Simulation summary

At the r2SCAN+rVV10 level, a 6-layer stack of BN in Ab Bc Ca Bc Ca Bc stacking (stacking listed bottom to top, anions in uppercase) (remark: not checked against measurements) shows a fraction of the CBM state localized on layer 5 from the bottom of 11 % and a fraction of the CBM state localized on layer 6 from the bottom of 1 %.